Compound; Space group; Method; Bulk modulus B0 [GPa]
La6Sb2As3Te; C2/m; r2SCAN+rVV10; 66
La2Mg7; R-3m; DFT-r2SCAN; 38